Task: estimate the DFT (r2SCAN) result for the Sr-La-Ag compound SrLa5Ag6 (Cmmm).
Answer: elastic constant (C44) 21.7 GPa, elastic constant (C55) 22.0 GPa and elastic constant (C66) 14.3 GPa

Task: estimate the DFT (r2SCAN) result for the Ir-Pt-Ga compound IrPtGa2 (P4/mmm).
Answer: elastic constant (C11) 377 GPa, elastic constant (C12) 107 GPa, elastic constant (C13) 171 GPa, elastic constant (C33) 281 GPa, elastic constant (C44) 21.8 GPa and elastic constant (C66) 47.8 GPa